| Formula | System | Method | Remark | Mean length of the stretching bonds [Å] | Cartesian force constant between the bond's two atoms (along the bond) [eV/Å²] | Share of the named motion in the band [%] |
|---|---|---|---|---|---|---|
| Q³ α-cristobalite SiO₂(101) surface (4.9 SiOH nm⁻²) | band of the symmetric N-C stretch of CH3 bonded to N (3 modes per cell) at the reacting site after the step Hf-O-H* + Zr(NMe2)4 → Hf-O-Zr(NMe2)3* + HNMe2 (earlier: HfCl4 binds at O-H and loses Cl as HCl, then H2O replaces the grafted group's Cl with OH, releasing HCl (three times)), 1.6 nm² cell | r²SCAN+rVV10 | the product may have lower forms | 1.453 | 19.8 | 80 |